Q: What does PBEsol ΔSCF on r2SCAN geometries give for an O atom (bonded to 2 Hf at 2.02 to 2.06 Å and 1 Mg at 2.06 Å; bonded to the added Mg; 4.5 Å into the monoclinic HfO2(010) from the electrode's outer plane) at Mg on Hf's site (3.2 Å into the monoclinic HfO2(010) from the electrode's outer plane) in a stack of monoclinic HfO2(010) film with Mo(110) top and bottom electrodes and 5.6 × 10¹⁴ cm⁻² of extra oxygen (remark: atoms' shifts narrowly missed their lab check; one small model of the interface)?
A: The O 1s core-level shift (CLS) referenced to the same atom in the defect-free cell is -0.49 eV, the O 1s chemical shift due to initial-state effects, relative to the same atom in the defect-free system is -0.60 eV and the O 1s chemical shift due to final-state effects, relative to the same atom in the defect-free system is 0.11 eV.

Task: estimate the HSE06 ΔSCF on r2SCAN geometries result for the complex formed by an O monovacancy and an interstitial H atom in HfSiO4 (I41/amd) (charge -1, atom: O with 1 Si at 1.62 Å and 2 Hf at 2.24 to 2.32 Å, 4.1 Å from the defect) (remark: such values missed their lab check).
Answer: O 1s XPS chemical shift relative to the defect-free host -0.78 eV

Task: estimate the r2SCAN ΔSCF result for a hydroxyl's O at an O vacancy holding two H (charge +2) in a-InGaZnO (In:Ga:Zn = 1:1:2) (remark: a learned potential made the glass; without the cell's charged background, about 0.2 eV higher per unit of positive charge; some sites include a lasting rearrangement of the glass).
Answer: average O 1s chemical shift from the mean oxygen binding energy in the defect-free film (8 sites) 1.65 eV, O 1s core-level binding energy shift relative to the O average in the defect-free film (minimum over 8 sites) 1.12 eV and E_b(O 1s, highest of 8 sites) − E_b(O 1s, defect-free film mean) 1.98 eV

Q: What does HSE06 ΔSCF on r2SCAN geometries give for an O atom (of a hydroxyl; neighbours Zn at 2.06 Å (which has 4 O), Zn at 2.15 Å (4 O), In at 2.25 Å (6 O); H at 0.973 Å; 0.97 Å from the defect) at interstitial H (charge +1; as a hydroxyl; nearest metals Zn at 2.4 Å, Zn at 2.5 Å, In at 2.6 Å, Ga at 2.6 Å and Ga at 2.8 Å) in a-InGaZnO (In:Ga:Zn = 4:1:1) (remark: a learned potential made the glass; without the cell's charged background, about 0.2 eV higher per unit of positive charge)?
A: The O 1s binding energy relative to the average for oxygen in the defect-free film is 2.00 eV.

Q: What does r2SCAN ΔSCF give for an O atom (neighbours Ga at 1.81 Å (which has 4 O), Ga at 1.84 Å (4 O), Ga at 1.95 Å (4 O)) in amorphous Ga2O3 (defect-free, quenched sample 7) (remark: not checked against measurements; a learned potential made the glass)?
A: The O 1s binding energy relative to the average for oxygen in the defect-free film is 0.70 eV.

Q: What does HSE06 ΔSCF on r2SCAN geometries give for an O atom (neighbours Ga at 1.83 Å (which has 4 O), Zn at 1.96 Å (4 O), Zn at 1.99 Å (4 O), Zn at 2.44 Å (5 O)) in amorphous gallium-zinc oxide (1:5 Ga:Zn) (undefected host, quenched structure no. 7) (remark: not checked against measurements; a learned potential made the glass)?
A: The O 1s binding energy relative to the average for oxygen in the defect-free film is -0.05 eV.

Task: estimate the r2SCAN ΔSCF result for an O atom (neighbours Ga at 1.82 Å (which has 4 O), In at 2.13 Å (6 O), In at 2.19 Å (6 O); 3.36 Å from the defect) at an O vacancy (charge +2; the missing O was bonded to 1 In and 2 Ga; nearest metals In at 2.3 Å, Ga at 2.3 Å, Ga at 2.4 Å, In at 2.9 Å and In at 3.4 Å) in a-InGaZnO (In:Ga:Zn = 3:2:1) (remark: not checked against measurements; a learned potential made the glass; includes a lasting rearrangement of the glass; without the cell's charged background, about 0.2 eV higher per unit of positive charge).
Answer: O 1s binding energy relative to the average for oxygen in the defect-free film -0.12 eV

Task: estimate the LAK ΔSCF on r2SCAN geometries result for an O atom (of a hydroxyl; neighbours Zn at 1.99 Å (which has 5 O), In at 2.12 Å (5 O); H at 0.984 Å; 0.98 Å from the defect) at interstitial H (charge -1; as a hydroxyl; nearest metals Zn at 2.4 Å, Ga at 2.6 Å, In at 2.7 Å, In at 2.8 Å and Ga at 3.0 Å) in amorphous In-Ga-Zn oxide (In:Ga:Zn = 2:3:1) (remark: a learned potential made the glass; it may ionize in a larger cell; metals trap two of the electrons, and in HSE06 such forms are almost never as stable as charge +1; without the cell's charged background, about 0.2 eV higher per unit of positive charge).
Answer: O 1s binding energy relative to the average for oxygen in the defect-free film 0.80 eV

Q: What does HSE06 ΔSCF give for an O atom (bonded to 1 Al at 1.77 Å, 1 Zn at 1.94 Å and 1 In at 2.14 Å; 2.5 Å from the defect's centre; 1.8 Å into the amorphous InGa3Zn2O8 from the interface) at N on O's site with added H (charge 0; 1.0 Å into the amorphous InGa3Zn2O8 from the interface) in a stack of amorphous Al2O3 on amorphous InGa3Zn2O8 (remark: atoms' shifts narrowly missed their lab check; one small model of the interface)?
A: The O 1s core-level shift (CLS) referenced to the same atom in the defect-free cell is 0.01 eV.

Task: estimate the r2SCAN ΔSCF on r2SCAN+rVV10 geometries result for an O atom (in OH; bonded to H, and to C of the surface) of reacted H2O (split into OH (on C) and H (on C)) on bare diamond(100), with symmetric dimers (2×1) (coverage 0.99 per nm²) (remark: not checked against measurements; other products may be lower).
Answer: O 1s binding energy shift relative to O bonded to 2 H in gas-phase H2O -1.77 eV, initial-state term of ΔE_B(O 1s) relative to O attached to 2 H in H2O gas 1.16 eV and screening term in ΔE_B(O 1s) relative to O bound to 2 H in H2O(g) -2.93 eV

Task: estimate the RPBE ΔSCF on r2SCAN+rVV10 geometries result for an O atom (in C10H9Co2O4; bonded to C; O-C 1.17 Å; one of 2 alike) of reacted dicobalt hexacarbonyl tert-butylacetylene (split into C10H9Co2O4 (on Ir), 2 × CO (on Ir) and H (on Ir)) on clean Ir(111) surface (areal coverage of 0.63 per square nanometer) (remark: not checked against measurements; other products may be lower).
Answer: ΔE_B(O 1s) + Φ(adsorbate-free surface), relative to gaseous Co2(CO)6(HC≡CtBu), O bonded to C -3.04 eV

Task: estimate the LAK ΔSCF on r2SCAN geometries result for an O atom (neighbours Zn at 2.00 Å (which has 4 O), In at 2.07 Å (4 O), Zn at 2.13 Å (4 O), In at 2.20 Å (4 O); 3.01 Å from the defect) at an O vacancy holding two H (charge 0; as two H on metals; the missing O was bonded to 4 In; nearest metals In at 2.2 Å, In at 2.3 Å, In at 2.4 Å, In at 2.8 Å and Zn at 3.0 Å) in amorphous In-Ga-Zn oxide (In:Ga:Zn = 2:1:3) (remark: not checked against measurements; a learned potential made the glass).
Answer: O 1s binding energy relative to the average for oxygen in the defect-free film 0.08 eV

Q: What does HSE06 ΔSCF give for an O atom (bonded to 1 B at 1.36 Å and 1 Si at 1.70 Å with an angle of 135°; bonded to the added B; 0.2 Å into the Si from the interface) at a Si dangling bond (backed by two Si and one O) with B in place of the Si (charge 0; 0.9 Å into the Si from the interface) in a stack of (001)Si/HfO2 structure (remark: atoms' shifts narrowly missed their lab check; one small model of the interface; includes this model's interface dipole)?
A: The oxygen 1s binding energy minus its average over the interior of the amorphous HfO2 lacking the defect is 1.38 eV.

Task: estimate the r2SCAN ΔSCF result for an O atom (neighbours Zn at 1.94 Å (which has 3 O), Zn at 1.97 Å (4 O), Zn at 1.99 Å (3 O), Zn at 2.03 Å (4 O); 2.61 Å from the defect) at an O vacancy (charge 0; the missing O was bonded to 2 In and 2 Zn; nearest metals In at 1.7 Å, Zn at 1.7 Å, In at 2.4 Å, Zn at 2.7 Å and Zn at 3.1 Å) in a-InGaZnO (In:Ga:Zn = 5:1:6) (remark: not checked against measurements; a learned potential made the glass).
Answer: O 1s binding energy relative to the average for oxygen in the defect-free film 0.39 eV

Q: What does r2SCAN ΔSCF give for an O atom (neighbours Zn at 1.89 Å (which has 4 O), Zn at 1.92 Å (4 O), Zn at 2.00 Å (4 O), Zn at 2.13 Å (3 O); 3.31 Å from the defect) at an O vacancy (charge 0; the missing O was bonded to 1 Ga and 2 Zn; nearest metals Zn at 1.6 Å, Zn at 1.6 Å, Ga at 1.6 Å, Zn at 3.3 Å and Zn at 3.4 Å) in amorphous gallium-zinc oxide (1:2 Ga:Zn) (remark: not checked against measurements; a learned potential made the glass)?
A: The O 1s binding energy relative to the average for oxygen in the defect-free film is -0.16 eV.

Task: estimate the HSE06 ΔSCF on r2SCAN+rVV10 geometries result for an O atom (bonded to 2 Si of the surface) of adsorbed atomic O on Si0.5Ge0.5(100) with OH and H coadsorbed at the Si and Ge sites, respectively, of every dimer, on alternate sides of the row (areal coverage of 0.82 per square nanometer) (remark: not checked against measurements; one random arrangement of the alloy; a bond of the surface opens).
Answer: O 1s binding energy shift relative to O bonded to 2 H in gas-phase H2O -4.35 eV

Q: What does PBEsol ΔSCF on HSE06 geometries give for an O atom (bonded to 1 H at 0.96 Å, 1 Ga at 2.05 Å and 1 In at 2.07 Å; bonded to the added H; 0.9 Å into the amorphous InGaZnO4 from the interface) at interstitial H (charge +1; 0.6 Å into the amorphous InGaZnO4 from the interface) in a stack of model 2 of the amorphous SiO2/amorphous InGaZnO4 heterostructure (remark: atoms' shifts narrowly missed their lab check; one small model of the interface; atoms move off their sites)?
A: The oxygen 1s binding energy minus its average over the interior of the amorphous InGaZnO4 lacking the defect is 1.58 eV, the initial-state (IS) core-level shift ΔE_IS of O 1s, with the mean binding energy inside the defect-free amorphous InGaZnO4 taken as zero is 0.79 eV and the final-state relaxation component of the oxygen 1s photoemission shift from the average line inside the amorphous InGaZnO4 before the defect is introduced is 0.79 eV.

Q: What does HSE06 ΔSCF on r2SCAN geometries give for an O atom (neighbours Zn at 2.03 Å (which has 3 O), In at 2.15 Å (5 O), Zn at 2.16 Å (4 O), In at 2.26 Å (5 O); 2.55 Å from the defect) at an O vacancy holding one H (charge -1; as H on metal; the missing O was bonded to 1 In and 3 Zn; nearest metals Zn at 1.7 Å, Zn at 1.9 Å, In at 2.0 Å, Zn at 2.1 Å and Zn at 3.3 Å) in amorphous In-Ga-Zn oxide (In:Ga:Zn = 3:1:2) (remark: not checked against measurements; a learned potential made the glass; it may ionize in a larger cell; metals trap two of the electrons, and in HSE06 such forms are almost never as stable as charge +1; without the cell's charged background, about 0.2 eV higher per unit of positive charge)?
A: The O 1s binding energy relative to the average for oxygen in the defect-free film is -0.34 eV.

Task: estimate the PBEsol ΔSCF on r2SCAN+rVV10 geometries result for an O atom (in C5H7O2; bonded to C, and to Al of the surface; one of 2 alike) of reacted acetylacetone (enol) (split into C5H7O2 (on Al) and H (on O)) on pristine surface of amorphous Al2O3 (areal coverage of 0.90 per square nanometer) (remark: not checked against measurements; one small patch, and a learned potential made the glass; other products may be lower).
Answer: O 1s binding energy shift relative to O bonded to C in gas-phase acetylacetone 0.93 eV

Task: estimate the r2SCAN ΔSCF on r2SCAN+rVV10 geometries result for a surface O atom (bonded to 3 La, and to Si of the adsorbate; 0.6 Å above the adsorbate-free surface's top heavy atom) beside reacted SiHCl3 (split into Cl2HSi (on La and O) and Cl (on La)) on clean hexagonal La2O3(0001) (areal coverage of 0.83 per square nanometer) (remark: its lab check passed, but had no case like this; the substrate's O line converged slowly; other products may be lower; a little less sure, as it converged slowly).
Answer: ΔE_B(O 1s) relative to the substrate line 2.62 eV and core-hole screening contribution to the O 1s BE shift relative to the substrate signal 0.98 eV

Q: What does LAK ΔSCF on r2SCAN geometries give for an O atom (neighbours Zn at 1.88 Å (which has 3 O), Zn at 2.05 Å (5 O), In at 2.07 Å (4 O); H at 2.26 Å; 2.26 Å from the defect) at an O vacancy with one H 3.8 Å away (charge -1; as H on metal; the missing O was bonded to 1 Ga and 2 Zn; the metals nearest to the vacant site are In at 1.6 Å, In at 1.8 Å, Zn at 1.9 Å, Zn at 3.5 Å and In at 3.6 Å) in a-InGaZnO (In:Ga:Zn = 5:1:3) (remark: not checked against measurements; a learned potential made the glass; it may ionize in a larger cell; metals trap two of the electrons, and in HSE06 such forms are almost never as stable as charge +1; without the cell's charged background, about 0.2 eV higher per unit of positive charge)?
A: The O 1s binding energy relative to the average for oxygen in the defect-free film is -1.54 eV.

Task: estimate the r2SCAN ΔSCF on HSE06 geometries result for an O atom (bonded to 1 H at 1.03 Å and 3 In at 2.15 to 2.22 Å; bonded to the added H; 5.0 Å into the amorphous In2O3 from the interface) at N on O's site with added H (charge +6; 4.6 Å into the amorphous In2O3 from the interface) in a stack of all-amorphous HfO2-on-In2O3 stack (remark: atoms' shifts narrowly missed their lab check; one small model of the interface; includes a wider rearrangement of the stack; an unsure alignment; atoms move off their sites).
Answer: oxygen 1s binding energy minus its average over the interior of the amorphous In2O3 lacking the defect 1.14 eV

Task: estimate the HSE06 ΔSCF on r2SCAN geometries result for the complex formed by a Hf atom occupying an Al lattice site and a N atom occupying an O lattice site in rhombohedral AlLaO3 (R-3c) (charge 0, atom: O with 1 Al at 1.84 Å, 1 Hf at 2.04 Å and 4 La at 2.47 to 3.05 Å, 2.0 Å from the defect) (remark: such values missed their lab check).
Answer: O 1s XPS chemical shift relative to the defect-free host 0.20 eV

Q: What does HSE06 ΔSCF on r2SCAN geometries give for an O atom (neighbours Zn at 1.96 Å (which has 4 O), In at 2.18 Å (5 O), In at 2.19 Å (6 O), In at 2.20 Å (5 O); 2.42 Å from the defect) at an O vacancy (charge +2; the missing O was bonded to 2 In and 2 Zn; nearest metals Zn at 2.1 Å, In at 2.4 Å, Zn at 2.5 Å, In at 2.7 Å and In at 3.2 Å) in amorphous indium-zinc oxide (2:1 In:Zn) (remark: not checked against measurements; a learned potential made the glass; without the cell's charged background, about 0.2 eV higher per unit of positive charge)?
A: The O 1s binding energy relative to the average for oxygen in the defect-free film is 0.17 eV.

Task: estimate the HSE06 ΔSCF result for an O atom (bonded to 2 Si at 1.66 to 1.67 Å and 1 La at 2.71 Å; 2.5 Å from the defect's centre; at the SiO2/HfO2 interface nearest the channel's upper face) at an O vacancy with added F (charge +1; at the SiO2/HfO2 interface nearest the channel's upper face) in a stack of La-doped HfO2/SiO2 on Si(001) (remark: atoms' shifts narrowly missed their lab check; one small model of the interface).
Answer: O 1s core-level shift (CLS) referenced to the same atom in the defect-free cell 0.91 eV

Q: What does HSE06 ΔSCF give for an O atom (bonded to 2 Si at 1.60 Å with an angle of 157°; 3.0 Å into the amorphous SiO2 from the SiO2/HfO2 interface nearest the channel's upper face) in a stack of HfO2/SiO2 on Si0.5Ge0.5(001) pseudomorphically strained to Si (remark: atoms' shifts narrowly missed their lab check; one small model of the interface; the alloy is an ordered stand-in)?
A: The shift in oxygen 1s binding energy from the average for atoms inside the amorphous SiO2 layer atop the channel is -0.07 eV.

Task: estimate the LAK ΔSCF on r2SCAN geometries result for an O atom (bonded to 1 Al at 1.89 Å, 3 Zr at 2.19 to 2.38 Å and 1 Ti at 2.23 Å; bonded to the added Al; 2.2 Å into the monoclinic ZrO2(010) from the electrode's outer plane) at Al on N's site (2.4 Å into the monoclinic ZrO2(010) from the electrode's outer plane) in a stack of TiN(001)/monoclinic ZrO2(010)/TiN(001) capacitor (remark: atoms' shifts narrowly missed their lab check; one small model of the interface; the stack has a lower, rebuilt form; includes a wider rearrangement of the stack; atoms move off their sites; the stack's own moments are left out).
Answer: O 1s core-level shift (CLS) referenced to the same atom in the defect-free cell 0.51 eV

Q: What does HSE06 ΔSCF give for an O atom (bonded to 2 Si at 1.71 to 1.76 Å and 1 Zr at 2.16 Å; 1.5 Å from the defect's centre; 0.7 Å into the amorphous SiO2 from the interface) at an O vacancy (charge +2; 0.3 Å into the amorphous Hf0.5Zr0.5O2 from the interface) in a stack of all-amorphous Hf0.5Zr0.5O2-on-SiO2 stack (remark: atoms' shifts narrowly missed their lab check; one small model of the interface; includes a wider rearrangement of the stack; atoms move off their sites)?
A: The O 1s core-level shift (CLS) referenced to the same atom in the defect-free cell is 3.45 eV.

Q: What does HSE06 ΔSCF give for an O atom (bonded to 2 Si at 1.59 to 1.60 Å with an angle of 154°; 4.3 Å from the defect's centre; 1.4 Å into the amorphous SiO2 from the interface at the N face (000-1) of GaN) at an O vacancy (charge 0; 1.3 Å into the amorphous SiO2 from the interface at the N face (000-1) of GaN) in a stack of SiO2/GaN (polar faces) (remark: atoms' shifts narrowly missed their lab check; one small model of the interface)?
A: The O 1s core-level shift (CLS) referenced to the same atom in the defect-free cell is 0.02 eV.

Q: What does PBEsol ΔSCF on r2SCAN+rVV10 geometries give for an O atom (in C4H10InO3; bonded to O and C) of the adsorbed product of the step O-InEt2* + O3 → O-InEt(OOOEt)* (earlier: InEt3 binds at O-H and loses Et as C2H6) on (101)-oriented α-cristobalite SiO2 with a single-silanol surface concentration of 4.9 × 10¹⁴ cm⁻² (areal coverage of 0.61 per square nanometer) (remark: not checked against measurements; the product may have lower forms)?
A: The O 1s binding energy shift relative to O bonded to O in gas-phase O3 is -2.39 eV.

Q: What does PBEsol ΔSCF on r2SCAN geometries give for a Tc atom occupying a Hf lattice site in monoclinic HfO2 (charge +3, atom: O with 1 Tc at 1.80 Å and 2 Hf at 2.27 to 2.32 Å, 1.8 Å from the defect) (remark: such values missed their lab check; less sure, as charge may have moved towards the hole)?
A: The O 1s core-level shift relative to the same site in the perfect crystal is 1.71 eV and the O 1s XPS chemical shift vs. the mean of all oxygen sites in the defect-free crystal is 1.48 eV.

Task: estimate the r2SCAN ΔSCF result for Cd on Ti's site in tetragonal SrTiO3 (I4/mcm) (charge -2, atom: O with 1 Ti at 1.81 Å, 1 Cd at 2.16 Å and 4 Sr at 2.51 to 3.11 Å, 2.2 Å from the defect) (remark: such values missed their lab check).
Answer: O 1s core-level shift relative to the same site in the perfect crystal -0.15 eV, O 1s XPS chemical shift vs. the mean of all oxygen sites in the defect-free crystal -0.15 eV, O 1s initial-state CLS vs. the equivalent site in defect-free bulk -0.18 eV and final-state term of the O 1s CLS (referenced to the equivalent site in the defect-free bulk) 0.03 eV